First-principles data

## Hf2 N3 Ti1 (001) surface (space group I4/mmm, no. 139), t$_{film}$ = 20.2 Å
DFT (PBEsol) results
work function φ: 2.48 eV

## ordered Sc$_{0.75}$In$_{0.25}$N (space group P$\bar{4}$3m, no. 215)
DFT (PBE) results
theoretical density: 4.236 g cm⁻³
mean distance to the closest neighbouring atom: 2.125 Å
a: 4.930 Å
average bond length from Sc to its 4 closest atoms: 2.114 Å
average bond length from In to its 4 closest atoms: 2.199 Å

## scotlandite (lead sulfite), (010) surface plane, t$_{film}$ = 8.1 Å
HSE06@PBE results
IP: 6.78 eV

## TiNi5 (space group F-43m), neutral Ni vacancy (6-fold site), 24-atom cell
DFT (LDA) results
remark: doubtful
DOS within ~0.4 eV of E$_F$: 1.147 states/eV per atom